DFT results

Crystal, Space group, System, Theory, "Near-Fermi-level density of states (DOS, window half-width ≈ 0.4 eV) [states/eV per atom]", Electron spin polarization in an energy window around EF [%], net spin magnetic moment per cell [μB], Largest local spin magnetic moment μ_spin [μB]
Mg2LaPd2, I4/mmm, "Gd substituting for La, 1 in 5", DFT-r2SCAN, 0.487, 1.26, 7.258, 7.125